Calculated properties

When an O atom (bonded to 1 In and 3 Zn; to 2 In and 2 Zn without the defect; 3.37 Å from the defect) at an O vacancy holding one H (charge -1; as H on metal; the missing O was bonded to 1 In and 2 Zn; nearest metals Zn at 1.8 Å, Zn at 2.0 Å, In at 2.2 Å, In at 3.2 Å and Zn at 3.3 Å) in amorphous In-Zn-O with In:Zn = 1:2 is calculated with r²SCAN (remark: such values missed their lab check; a learned potential made the glass; it may ionize in a larger cell; metals trap two of the electrons, and in HSE06 such forms are almost never as stable as charge +1), the quadrupole coupling C_Q of ¹⁷O is 2.14 MHz and the field-gradient asymmetry η is 0.89.
When HfI2 on Hf/N-terminated HfN(100) is calculated with rev-vdW-DF2, the shortest bond from adsorbate Hf to surface N is 2.09 Å, the shortest bond from adsorbate Hf to surface Hf is 3.11 Å, the shortest bond from adsorbate I to surface Hf is 3.04 Å and the Hf-I bond length within the adsorbate is 2.81 Å.
We ran r²SCAN on a molecule of O2 occupying an interstice of a low-density amorphous InGaZnO4 network (mass density 4.75 g/cm³) (at a site beside a void where it rests at charge 0 as a triplet O2 molecule, with O bonded to no metal, and O bonded to Zn at 2.49 Å) (remark: a learned potential made the glass; not checked against measurements, and a related check on crystals missed; one site in one model) and found that its effective correlation energy U is 0.62 eV.
We ran r²SCAN on O at the Rh(111)/3C-SiC(111) coincidence interface with Si-terminated SiC (substituting on the most open Rh site, one solute atom per 0.75 nm², matched at 4:3 surface cells, rotated by 30°, SiC strained by 0.7% and 0.7%) (remark: not checked against measurements; an idealized interface, with no sites tried inside the SiC; the solute relaxes over 1 Å off that site) and found that its segregation energy from an interstitial site in bulk Rh (negative if bound) is -1.93 eV.
We ran PBEsol on HSE06 geometries on the (C_Si + O_i) complex in α-quartz silica (charge +1, spin 1/2, about C1 symmetry) and found that its net spin on all the C atoms is 0.00 electrons, its net spin on all the O atoms is 0.99 electrons and its net spin on all the Si atoms is 0.01 electrons.
When Si3Ge:Sb (P-4m2, [Sb] = 7.5×10²⁰ cm⁻³, 6.25% of Ge sites) (ordered alloy, periodic array of neutral dopants, at the undoped r2SCAN lattice, no spin-orbit coupling) is calculated with TASK on r2SCAN geometries (remark: the same calculation in HSE06 missed its lab check), the optical effective mass (undoped host with as many electrons in rigid bands) is 0.433 m_e and the unscreened plasma energy (undoped host with as many electrons in rigid bands) is 1.55 eV.
When the gas-phase reaction Sn(SiMe3)4 → Sn(SiMe3)3 + SiMe3 is calculated with a collision-limit estimate on ωB97M-V//PBE0-D3(BJ) (remark: not checked against measurements), the log10 of an upper bound on the high-pressure rate constant in s⁻¹ (200 °C) is -10.8, the log10 of an upper bound on the high-pressure rate constant in s⁻¹ (300 °C) is -5.2 and the log10 of an upper bound on the high-pressure rate constant in s⁻¹ (400 °C) is -1.3.
When cyclo[C(CHC)CH(O)CHCCHCH] adsorbed on Ru(10-11) is calculated with RPBE//rev-vdW-DF2 (remark: the same calculation in rev-vdW-DF2 missed its lab check), the formation energy (against CH4(g), H2O(g) and H2(g)) is 10.25 eV.
When Rh/Mo(110), single adatom at a close-packed step is calculated with transition-state theory on RPBE with r2SCAN+rVV10's prefactor (remark: the same calculation in r2SCAN+rVV10 missed its lab check on barriers), the rate per path of hopping along the step's foot (25 °C) is 72000 s⁻¹, the rate per path of hopping along the step's foot (100 °C) is 2.3e+06 s⁻¹, the rate per path of hopping along the step's foot (250 °C) is 1.2e+08 s⁻¹ and the rate per path of hopping along the step's foot (400 °C) is 1.1e+09 s⁻¹.
We ran PBE0-D3(BJ)//ωB97X-D3(BJ) on the gas-phase dissociative ionization e⁻ + OPh → Ph⁺ + O + 2 e⁻ (parent molecule: phenoxyl radical) (remark: not checked against measurements) and found that its thermochemical threshold energy at 0 K is 13.69 eV.
We ran transition-state theory on optB88-vdW//r2SCAN+rVV10 on tricarbonyl(trimethylenemethane)ruthenium adsorbed on a full inhibitor layer of ethanol (bound by EtOH + OH* → C2H5O* + H2O; 5.6 per nm²) on Cu2O(100) surface bearing 5.6 bridging OH groups per nm², representing the native oxide of copper (1.43 nm² cell, gas at 10 Pa) (remark: not checked against measurements; with estimated vibrations) and found that its log10 of the equilibrium fractional coverage by the intact molecule, ignoring reactions (250 °C) is -9.5.
When Si-doped t-Hf0.5Zr0.5O2 (P42/nmc, 12.5% Si on cation sites) (stress-free, one quasi-random Hf14Zr14Si4O64 cell) is calculated with HSE (remark: not checked against measurements; the tetragonal cell is distorted, and is tetragonal only on average; the cell is held, and may deform if free), the mean optical permittivity is 4.36.
We ran harmonic transition-state theory on RPBE//rev-vdW-DF2 on the surface reaction SiH2OC(CH3)(CHC(CH3)(O))_ads → acac_ads + SiH2_ads on Ir(111) (acac: acetylacetonate) (remark: only an estimate, as no saddle converged; further bonds break past the saddle) and found that its log10 of the backward rate constant in s⁻¹ (300 °C, per site at unit coverages) is 12.7.
We ran scalar-relativistic r2SCAN on an isolated N⁰–Cd⁰ atom pair (lowest electronic state found, classical scattering by the repulsive part of the potential, N striking Cd at rest, by laboratory energy) (remark: not checked against measurements) and found that its nuclear stopping cross section (at 112 eV) is 60.7 eV Å², its nuclear stopping cross section (at 337 eV) is 106 eV Å², its nuclear stopping cross section (at 1125 eV) is 177 eV Å² and its nuclear stopping cross section (at 3374 eV) is 237 eV Å².
We ran LDA on wurtzite Al0.75Sc0.25N co-doped with Zn on 4.17% of cation sites and O on 4.17% of anion sites (stress-free, one quasi-random Al34Sc12Zn2N46O2 cell, single domain) (remark: the same calculation in r2SCAN+rVV10 missed its lab check) and found that its piezoelectric constant d33 is 19.2 pm/V, its piezoelectric constant d31 is -7.1 pm/V, its piezoelectric constant d15 is -3.2 pm/V and its piezoelectric constant d33,f of a clamped film (along c) is 10.82 pm/V.
We ran PBEsol on HSE06 geometries on C on O's site in HfO2 (Pca21) (charge +3, spin 1/2, on the O site with 4 Hf at a mean 2.18 Å, about C1 symmetry, nucleus: C with 2 O at 1.39 Å and 3 Hf at 2.25 to 2.74 Å, part of the defect and with the most spin) (remark: the electron may be partly the host's own) and found that its isotropic ¹³C hyperfine coupling a is 57.3 MHz, its axial ¹³C hyperfine coupling b (A∥ = a + 2b) is 57.5 MHz and its net spin on the atom (in its Voronoi cell) is 0.523 electrons.